Formula, Case, Theory, Remark, Harmonic wavenumber (intensity-weighted mean) [cm-1]
α-cristobalite SiO2(101) with a single-silanol density of 4.9 nm⁻², "band of the O-H stretch of weakly hydrogen-bonded OH bonded to Si (the lower in wavenumber of 2 such; 2 modes per cell) at the reacting site before the step O-H* + HfCp2Me2 → O-Hf(C5H5)2Me* + CH4, cell covering 1.6 square nanometres", DFT-PBEsol, such values missed their lab check in r2SCAN+rVV10, 3492